PBEsol on HSE06 geometries run on diamond (C), Si_C–S_C pair, charge -1, spin 1/2, about Cs symmetry, nucleus: C with 4 C at 1.50 to 1.57 Å, 1.5 Å from the atom with the most spin finished: isotropic ¹³C hyperfine coupling a = 44.0 MHz, axial ¹³C hyperfine coupling b (A∥ = a + 2b) = 0.95 MHz, net spin on the atom (in its Voronoi cell) = 0.010 electrons
RPBE on rescaled r2SCAN geometries run on Rh [Fm-3m], free-standing 2.96 nm thick (110) film, 22 atomic layers (remark: functionals differ widely on its moments) finished: density of states at the Fermi level = 1.53 states/(eV atom)
HSE06 on r2SCAN geometries run on amorphous In-Ga-Zn oxide (In:Ga:Zn = 2:1:3), In atom (with a share of the trapped electrons; neighbours O at 2.10, 2.10 and 2.14 Å; nearest metal Zn at 2.59 Å; 3.96 Å from the defect) at interstitial H (charge -1; as a hydroxyl; nearest metals Zn at 2.6 Å, Zn at 2.6 Å, In at 2.6 Å, In at 2.8 Å and In at 2.8 Å) (remark: such values missed their lab check, which had only other elements; a learned potential made the glass; it may ionize in a larger cell; metals trap two of the electrons, and in HSE06 such forms are almost never as stable as charge +1; includes a lasting rearrangement of the glass) finished: quadrupole coupling C_Q of ¹¹⁵In = -295 MHz, field-gradient asymmetry η = 0.79
r2SCAN run on amorphous In-Ga-Zn oxide (In:Ga:Zn = 1:1:4), O atom (bonded to 4 Zn; 2.91 Å from the defect) at interstitial H (charge -1; as H on metal; nearest metals Zn at 1.8 Å, Ga at 1.8 Å, Zn at 2.2 Å, Zn at 2.5 Å and Zn at 2.7 Å) (remark: not checked against measurements; a learned potential made the glass; usually not the lowest form at this charge; without the cell's charged background, about 0.2 eV higher per unit of positive charge; with the core hole its sign may differ) finished: initial-state O 1s binding-energy shift (relative to its element's mean in the defect-free film) = -0.02 eV, initial-state O 1s binding-energy shift (relative to the same atom without the defect) = -0.07 eV